Calculated properties

| formula | symmetry | system | experiment | method | remark | result |
|---|---|---|---|---|---|---|
| AgPd$_2$Sb | - | (110)-oriented film, approximately 9 Å thick, indexed in the unit cell of the ordered structure | - | GGA-PBEsol | - | work function Φ 4.69 eV |
| Zr2Sn | P4/nmm | (100) surface, 4.1 Å film | - | HSE06 hybrid DFT | - | density of electronic states g(E) within roughly 0.2 eV on either side of the Fermi level 0.814 states/eV per atom |
| trigonal ordered K1.5Na1.5Bi | P3m1 | rubidium substitutional on potassium (next to 4 Bi, 1 K and 6 Na), 1 in every 12 substituted | - | PET-OMAD-S (machine-learned potential) | - | energy of substitution 0.14 eV |
| cubic AuSbSn | P2$_1$3 | - | - | HSE06 hybrid DFT | doubtful: it includes the strain energy of another functional's geometry | E$_f$ -0.09 eV per atom |
| Br$_8$Nb$_3$ | - | Vac$_{Br}^{×}$ defect (site 2 of 4) in a sheet, 33-atom host supercell | - | GGA-PBEsol | - | density of electronic states g(E) within roughly 0.4 eV on either side of the Fermi level 0.346 states/eV per atom |
| monoclinic In2GaAlSe6 | C2/c | (001) surface, 7.9-Å-thick slab | - | HISS | - | VBM depth below vacuum 6.61 eV |
| ThCr2Si2-type Fe$_2$Ge$_2$Tb | - | - | a = 3.968, c = 10.446 Å (CeAl2Ga2 type) | GGA-PBEsol | - | cell length a 3.958 Å; lattice parameter c 9.833 Å; D$_{calc}$ 8.965 g/cm3; average distance from each atom to its closest neighbor 2.459 Å; smallest interatomic separation 2.304 Å |
| La3Cu | Imm2 | - | - | HSE06 hybrid DFT | doubtful: it includes the strain energy of another functional's geometry | E$_f$ -0.03 eV per atom |
| (100) tetragonal AgLaOSe surface | P4/nmm | slab thickness = 6.1 Å | - | HSE06 hybrid DFT | - | theoretical smallest valence-to-conduction band gap at the same k-point 1.425 eV |
| cubic perovskite BaO$_3$Sn | - | Ca$_{Sn}$ defect, site fraction 1/8 | BaO3Sn (cubic perovskite, Pm-3m): band gap 2.99 eV (single crystal, 298 K, indirect, melt-grown, undoped, optical absorption) | HSE06 hybrid DFT | - | theoretical largest spacing between adjacent energy levels near the Fermi level 3.430 eV; theoretical HOMO-LUMO energy gap ΔE$_{HL}$ 0.000 eV |
| Mg2Rh5GaB2 | P4/mbm | In substituting for Ga, 1 in 4 | - | GGA-PBEsol | - | energy of substitution 1.13 eV |
| (100) tetragonal GaHfV surface | P4/nmm | slab thickness = 3.7 Å | - | GGA-PBEsol | - | work function Φ 4.00 eV |